DFT results

crystal, symmetry, case, theory, remark, result
single W-for-Ru substitution in the terminating Al/Ru plane of RuAl(110), -, -, r2SCAN+rVV10 on rescaled rev-vdW-DF2 geometries, the same calculation in rev-vdW-DF2 missed its lab check on pure metals; the slab may have a lower magnetic state, "ΔE_sub (W from W(s), Ru to Ru(s)) 1.02 eV; solute segregation energy (zero at the corresponding site 4.2 Å deep, negative where this site is more stable) -0.31 eV"
atomic chlorine overlayer on the tungsten (110) surface, -, 1.14 nm² cell, rev-vdW-DF2, -, "average formation energy per adsorbed species at 12.3 per square nanometre, relative to Cl₂ in the gas phase -2.10 eV; average formation energy per adsorbed species at 14.1 per square nanometre, relative to Cl₂ in the gas phase -1.68 eV"
clean (111) surface of copper, -, "one impact of a neutral 25 eV Ar atom, incident along the normal, on a line that passes 0.71 Å from Cu at the top and 1.90 Å from Cu at the top, slab at 0 K, depths below the host's highest atom, negative above it", r2SCAN molecular dynamics, "one trajectory, not a mean", total kinetic energy of the slab atoms after 38 fs 13.19 eV; total kinetic energy of the slab atoms after 52.6 fs 11.35 eV; total kinetic energy of the slab atoms after 67.2 fs 11.30 eV; total kinetic energy of the slab atoms after 80.5 fs 8.50 eV; total kinetic energy of the slab atoms after 106.3 fs 6.83 eV; total kinetic energy of the slab atoms after 119.2 fs 6.27 eV
the reaction CH3C* → CH3* + C* on Co(0001), -, -, r2SCAN+rVV10//rev-vdW-DF2, the same calculation in rev-vdW-DF2 missed its lab check, "intrinsic activation energy of the surface step, from the adsorbed reactant 1.93 eV"
oxygen vacancy near the a-HfO₂/a-In₂O₃ interface, -, "0.6 Å into the amorphous In2O3 from interface 1, total charge +1, reaction: H in the O vacancy → the vacancy + H on a nearby anion", r2SCAN + harmonic transition-state theory, one path at one site in one model; the products have a lower arrangement; only H's modes are counted; no tunnelling; not checked against measurements, factor by which the reverse reaction is faster with hydrogen than with deuterium at 125 °C 5.5; factor by which the reverse reaction is faster with hydrogen than with deuterium at 400 °C 2.9
NF3 adsorbed on bare anatase TiO2(101), -, "coverage 0.86 per nm², reacted: split into NO (with O from the surface, unbound) and 3 × F (on Ti), 3 F-N bonds opened", r2SCAN+rVV10, not checked against measurements; other products may be lower, "reactive chemisorption energy, gas-phase reference (negative = exothermic) -4.71 eV"
N at a subsurface interstitial site of Mo(111), -, "1.9 N atoms/nm², most stable site up to 2.15 Å deep", rev-vdW-DF2, -, largest atomic displacement in the host lattice 0.82 angstrom; strain energy in the host matrix 1.63 eV
a-In–Ga–Zn–O with cation ratio In:Ga:Zn = 4:2:3, -, "In atom (bonded to 6 O; 3.67 Å from the defect) at an O vacancy holding one H (charge +1; as H on metal; the missing O was bonded to 3 In and 1 Zn; nearest metals In at 2.1 Å, In at 2.3 Å, Zn at 2.4 Å, In at 2.7 Å and Zn at 3.1 Å)", r²SCAN, "not checked against measurements; a learned potential made the glass; without the cell's charged background, about 0.2 eV higher per unit of positive charge; with the core hole its sign may differ", "In 1s binding energy shift in the initial-state approximation, relative to the In mean in the pristine film -0.18 eV; In 1s binding energy shift without final-state effects, relative to the same atom in the absence of the defect 0.17 eV"
"Si(100)-(2×1), with one H on each dimer atom", -, "etch step (*Si)2Si(OH)2 + H2O(g) → (*Si)Si(OH)3 + *SiH (H2O breaking the Si-Si back bond; once the site has reacted with 1 H2O), 1.18 nm² cell", ωB97M-V//r2SCAN+rVV10, not checked against measurements, ΔE_ads before reaction (negative if bound) -0.46 eV; ΔE_rxn (separated reactants → product) -0.99 eV
reaction Ir(acac)3* + H* → Ir(acac)2* + Hacac* on Al/Ir-terminated IrAl(110), -, "Hacac: acetylacetone (enol), acac: acetylacetonate", harmonic transition-state theory on r2SCAN+rVV10//rev-vdW-DF2, "the same calculation in rev-vdW-DF2 missed its lab check on barriers; the path may rise further; only an estimate, as no saddle converged", "common logarithm of the rate constant of the forward reaction in s⁻¹ per site, at 200 °C and unit coverages 0.8; common logarithm of the rate constant of the forward reaction in s⁻¹ per site, at 300 °C and unit coverages 2.8; common logarithm of the rate constant of the forward reaction in s⁻¹ per site, at 400 °C and unit coverages 4.1; log10 of the reverse rate constant in s⁻¹ at 300 °C, per site at unit coverages -11.7"
α-cristobalite SiO₂(101) surface with 4.9 NH₂/nm², -, "band of the symmetric N-H stretch of NH2 bonded to Hf and Si (one mode per cell) at the reacting site after the step N-H* + HfCl4 → N-HfCl3* + HCl, 1.6 nm² cell", r2SCAN+rVV10, one of several forms of this termination; the product may have lower forms, mean bond distance of the stretching bonds 1.024 angstrom; axial component of the bond's Cartesian interatomic force constant 37.8 eV/Å²
Ni + La system (two neutral atoms in free space), -, "lowest electronic state found, spin-unrestricted", scalar-relativistic r2SCAN, -, total spin squared ⟨S²⟩ at an interatomic distance of 0.7 Å 3.75; total spin squared ⟨S²⟩ at an interatomic distance of 0.8 Å 0.78; total spin squared ⟨S²⟩ at an interatomic distance of 0.9 Å 0.81; total spin squared ⟨S²⟩ at an interatomic distance of 1 Å 0.78; total spin squared ⟨S²⟩ at an interatomic distance of 1.1 Å 0.78; total spin squared ⟨S²⟩ at an interatomic distance of 1.2 Å 0.78
reaction CO* → C* + O* on Al-terminated θ-CuAl2(001) precovered with 10.9 O per nm², -, 1.46 nm² cell, rev-vdW-DF2, "this method missed its lab check on clean surfaces' barriers; the layer has a lower arrangement that the search missed; the saddle has no imaginary mode on a rigid slab; the surface itself rearranges; the layer rearranges into a higher form than its reference, and a lower one may exist; may include a further rebuilding of the surface; any barrier to entering the layer is left out; the saddle is mainly another motion than the bond's breaking", "transition-state level on the energy profile, with the gas-phase reactant as zero -0.62 eV"
an adatom of Ti on free-standing monolayer h-BN, -, -, dielectric-dependent range-separated hybrid r2SCAN, the conduction band edge is a weakly bound state; such values missed their lab check, trap depth E_c − E_t (+1/+2) 7.75 eV; trap depth E_c − E_t (0/+1) 4.02 eV
LaAu₂, "P6/mmm, No. 191", r2SCAN structure, PBEsol + Boltzmann transport with a constant mean free path, the same calculation in r2SCAN missed its lab check; the lattice has imaginary phonons at 295 K in one or more functionals, "ordinary Hall effect (OHE) coefficient in a weak a-axis magnetic field at 295 K (negative for electrons) 0.933 ×10⁻¹⁰ m³/C; low-field ordinary R_H (295 K, H ∥ c) 0.708 ×10⁻¹⁰ m³/C; ordinary Hall effect (OHE) coefficient averaged over orientations at 295 K (weak field, negative for electrons) 0.858 ×10⁻¹⁰ m³/C"
InP(110) clean surface, -, "reaction As (adatom) + P (top layer) → As (top layer) + P (adatom) (an adatom's exchange into the top layer), 1.47 nm² cell", RPBE//r2SCAN+rVV10, not checked against measurements, "energy change of the reaction 0.34 eV; ΔE_rxn, product at the best site found 0.01 eV"
hydrogenated amorphous carbon (a-C:H) with 36% H (modelled as C96H54), -, "one NH3 molecule, at one cell's bottleneck, in a ring of 27 C atoms, centred 1.45 Å from the nearest atom of the undisturbed glass, closest contact H to H 1.68 Å, at the transition state", r2SCAN+rVV10, "the glass is a bond-switching model; for the intact gas, which may also react with the glass", 7th largest harmonic wavenumber of the guest species with the host immobilized 480 cm⁻¹; 8th largest harmonic wavenumber of the guest species with the host immobilized 410 cm⁻¹; 9th largest harmonic wavenumber of the guest species with the host immobilized 360 cm⁻¹; 10th largest harmonic wavenumber of the guest species with the host immobilized 320 cm⁻¹; 11th largest harmonic wavenumber of the guest species with the host immobilized 270 cm⁻¹
a-InGaZnO₄ (cooling rate 3 K/ps), -, "O atom (bonded to 4 In; 2.65 Å from the defect) at an O vacancy holding one H (charge -1; as H on metal; the missing O was bonded to 2 In and 1 Zn; nearest metals Zn at 1.4 Å, Ga at 1.5 Å, In at 2.4 Å, Zn at 2.9 Å and Zn at 3.5 Å)", r²SCAN, "not checked against measurements; a learned potential made the glass; metals trap two of the electrons, and in HSE06 such forms are almost never as stable as charge +1; without the cell's charged background, about 0.2 eV higher per unit of positive charge; with the core hole its sign may differ", "O 1s binding energy shift in the initial-state approximation, relative to the O mean in the pristine film -0.05 eV; O 1s binding energy shift without final-state effects, relative to the same atom in the absence of the defect -0.07 eV"
surface step Ti(CH₃)I₃* + H* ⟶ TiI₃* + CH₄* on Al₃Ti(110) terminated by Al, -, -, rev-vdW-DF2, "this method missed its lab check; a lower path, on which other bonds change too, may exist", "E_TS − E_IS, with the reactants adsorbed separately as the initial state 1.14 eV"
B substituting for Si at the (110) twin boundary in MnP-type NiSi, -, 1.47 solute atoms per nm², r²SCAN, -, shortest boron-nickel distance 2.17 angstrom; shortest boron-silicon distance 2.36 angstrom; Bader charge on the boron solute -0.27 e; dilation normal to the GB plane relative to the clean GB -0.08 angstrom
the gas-phase reaction NbH3Cp2 → NbH2Cp2 + H, -, -, a collision-limit estimate on ωB97M(2)//PBE0-D3(BJ) with Lindemann falloff, not checked against measurements, "log₁₀ k_ub (s⁻¹), upper bound at T = 300 °C and p(N₂) = 100 Pa -6.6"
H interstitial in amorphous In-Ga-Zn-O (In:Ga:Zn = 1:3:2), -, "168-atom sample no. 7, Fermi level at the conduction band minimum, against ½H2", r²SCAN, "a learned potential made the glass; the activation energy is too high, to judge by measurements", ΔE_f(min) + ΔE_m(long-range) for charge state +1 0.36 eV
ligand substitution in aqueous medium ([Ti(OH)₄(H₂O)₂] + C₃H₇NO₂ ⇄ [Ti(C₃H₆NO₂)(OH)₃(H₂O)] + 2 H₂O), -, "ligand, in any protonation state: β-alaninate", ωB97M-V/SMD//B3LYP-D4 with 12 explicit outer waters, "not checked against measurements, and ωB97M-V/SMD's mean absolute error on binding constants is 1.8 log units", log10 equilibrium constant (25 °C) 4.5; standard reaction free energy ΔG° at 25 °C -25.6 kJ/mol
gas-phase reaction SnH3(OH) → SnH2(OH) + H, -, -, a collision-limit estimate on ωB97M-V//PBE0-D3(BJ), not checked against measurements, upper limit of log10 k∞ (k∞ in s⁻¹) at 200 °C -17.4; upper limit of log10 k∞ (k∞ in s⁻¹) at 300 °C -11.4; upper limit of log10 k∞ (k∞ in s⁻¹) at 400 °C -7.2